Simulation summary

Formula & Symmetry & Theory & Result \\
\hline
Zr3TiC2N2 & R-3m & r²SCAN & density 6.53 g/cm³; energy above competing phases 55 meV/atom; cohesive energy 7.29 eV/atom; states at Fermi level 0.26 per eV per atom \\
Ni$_{9}$Co & No. 4 & r²SCAN & density 9.18 g/cm³; energy above competing phases 40 meV/atom; cohesive energy 4.63 eV/atom; states at Fermi level 1.12 per eV per atom \\
Os$_{6}$Y$_{2}$Sr$_{2}$NaSi$_{6}$ & No. 139 & r²SCAN & density 7.99 g/cm³; energy above competing phases 86 meV/atom; cohesive energy 5.82 eV/atom; states at Fermi level 0.61 per eV per atom \\
Mo$_{2}$TeI$_{2}$ & No. 63 & optB86b-vdW & density 6.44 g/cm³; energy above competing phases 17 meV/atom \\
Bi$_{2}$BaS$_{4}$ & No. 166 & r²SCAN+rVV10 & density 5.83 g/cm³; energy above competing phases 137 meV/atom; cohesive energy 3.73 eV/atom \\
GaIr$_{3}$Mn$_{2}$ & No. 123 & r²SCAN & density 15.03 g/cm³; cohesive energy 5.54 eV/atom; states at Fermi level 0.53 per eV per atom \\
ZnAgZr & No. 194 & r²SCAN & density 8.30 g/cm³; energy above competing phases 40 meV/atom; cohesive energy 3.52 eV/atom; states at Fermi level 0.46 per eV per atom \\
β-Rb$_{2}$C$_{2}$O$_{4}$ & - & r²SCAN & density 3.35 g/cm³; energy above competing phases 29 meV/atom; cohesive energy 5.18 eV/atom \\